Simulation summary

r2SCAN+rVV10 predicts that a gain peak (mostly the umbrella of CH3 bonded to Si) in the infrared difference spectrum (after less before, reacting groups only, field normal to the surface, 20 cm-1 line width) of the step Si-H* + SiMe3(NMe2) → Si-SiMe3* + HNMe2 on H–Si(111) (one Si–H bond per surface Si) (slab model with a cell area of 1.2 nm²) (remark: not checked against measurements; the product may have lower forms) has an infrared intensity gained (per cell, as that of one line of the same height) of 3.1 km/mol.
r2SCAN+rVV10 predicts that a gain peak (mostly the O-H stretch of hydrogen-bonded OH bonded to Si; the higher in wavenumber of 2 such) in the infrared difference spectrum (after less before, reacting groups only, field normal to the surface, 20 cm-1 line width) of the step O-MoCl4* + H2O → O-MoCl3(OH)* + HCl (earlier: MoCl5 binds at O-H and loses Cl as HCl) on hydroxylated α-cristobalite SiO2(101) (single silanols, 4.9 OH/nm²) (slab model with a cell area of 1.6 nm²) (remark: not checked against measurements; the product may have lower forms) has an infrared intensity gained (per cell, as that of one line of the same height) of 110 km/mol.
r2SCAN+rVV10 predicts that a gain peak (mostly the O-H stretch of hydrogen-bonded OH bonded to two Hf; the lower in wavenumber of 2 such) in the infrared difference spectrum (after less before, reacting groups only, field normal to the surface, 20 cm-1 line width) of the step O-H* + MoO2Cl2 → O-MoO2Cl* + HCl on amorphous HfO2 with 6.7 OH per nm² (1.2 nm² cell) (remark: not checked against measurements; one small patch, and a learned potential made the glass; the product may have lower forms) has an infrared intensity gained (per cell, as that of one line of the same height) of 81 km/mol.